We ran DFT-PBEsol on rhombohedral YAlCO in R$\bar{3}$m, no. 166 and found that its Debye temperature derived from elastic moduli is 681.9 K. We ran r2SCAN+D3(BJ) on Sn2TiSe4Te2 in C2/m (at 6 GPa) and found that its lowest zone-center optical phonon frequency (negative if imaginary) is 44.96 cm⁻¹. We ran DFT-PBEsol on rhombohedral Hf$_2$GaC in R3m, no. 160 and found that its K$_0$ is 146 GPa. When Ni2CuAl2 in P3m1 is calculated with EAM (force field), the lowest zone-center optical phonon frequency (negative if imaginary) is 113.4 cm⁻¹.